First-principles data

compound & system & theory & E$_⊥$(N) at t = 74.46 fs [eV] \\
\hline
bare cubic TaN(100) & recoil ejection of N from the surface, kick 50° from the outward normal at a random open azimuth to the N atom, which has 5 N-Ta bonds to the surface and is outermost, 0.77 nm² cell at 0 K, one trajectory after a recoil of 11.22 eV & r2SCAN molecular dynamics & 0.42 \\